First-principles data

At the DFT-r2SCAN level, an O atom (bonded to 2 Ga; 3.07 Å from the defect) at an O vacancy (charge 0; the missing O was bonded to 2 In and 1 Zn; nearest metals Zn at 1.7 Å, In at 1.8 Å, In at 2.3 Å, Ga at 3.2 Å and Ga at 3.2 Å) in melt-quenched amorphous InGaZnO4 (quench rate 270 K/ps) (remark: not checked against measurements; a learned potential made the glass; with the core hole its sign may differ) shows a ΔE_B(O 1s, initial state) with respect to the pristine-film O average of -0.24 eV and an initial-state O 1s core-level shift (CLS) from the same atom's binding energy in the pristine structure of 0.04 eV.